DFT results

the Σ77 (8-23)[11-2] symmetric tilt grain boundary in diamond-cubic Si by DFT-r2SCAN (remark: from thin grains and few k-points, so it can be tenths of an eV off) -> topmost occupied level with respect to the bulk VBM -0.14 eV, lowest unoccupied state energy referenced to the bulk conduction-band minimum 0.27 eV
the Σ5 (210)[001] symmetric tilt grain boundary in diamond-cubic C by DFT-r2SCAN (remark: from thin grains and few k-points, so it can be tenths of an eV off) -> topmost occupied level with respect to the bulk VBM -0.15 eV, lowest unoccupied state energy referenced to the bulk conduction-band minimum -0.59 eV
m-HfO2 (112) twin boundary by DFT-r2SCAN (remark: from thin grains and few k-points, so it can be tenths of an eV off; the two grains' band edges are offset, which narrows the gap; a lower structure may exist) -> topmost occupied level with respect to the bulk VBM -0.02 eV, lowest unoccupied state energy referenced to the bulk conduction-band minimum 0.13 eV
m-ZrO2 (-102) twin boundary by DFT-PBEsol (remark: from thin grains and few k-points, so it can be tenths of an eV off) -> topmost occupied level with respect to the bulk VBM 0.29 eV, lowest unoccupied state energy referenced to the bulk conduction-band minimum -0.11 eV
the Σ3 (110)/(114)[1-10] asymmetric tilt grain boundary in rock-salt MgO by DFT-PBEsol (remark: from thin grains and few k-points, so it can be tenths of an eV off; the two grains' band edges are offset, which narrows the gap) -> topmost occupied level with respect to the bulk VBM 0.60 eV, lowest unoccupied state energy referenced to the bulk conduction-band minimum -1.03 eV
(311) twin boundary in rutile TiO2 by DFT-PBEsol (remark: from thin grains and few k-points, so it can be tenths of an eV off; the two grains' band edges are offset, which narrows the gap; may depend on the cell's size) -> topmost occupied level with respect to the bulk VBM -0.13 eV, lowest unoccupied state energy referenced to the bulk conduction-band minimum 0.11 eV
Σ17(223)[1-10] STGB in diamond-cubic Ge by DFT-r2SCAN (remark: from thin grains and few k-points, so it can be tenths of an eV off; a lower structure may exist; may depend on the cell's size) -> topmost occupied level with respect to the bulk VBM -0.21 eV, lowest unoccupied state energy referenced to the bulk conduction-band minimum -0.10 eV
Σ5 (310)[001] symmetric tilt grain boundary in rutile SnO2 by DFT-PBEsol (remark: from thin grains and few k-points, so it can be tenths of an eV off) -> topmost occupied level with respect to the bulk VBM -0.01 eV, lowest unoccupied state energy referenced to the bulk conduction-band minimum -0.04 eV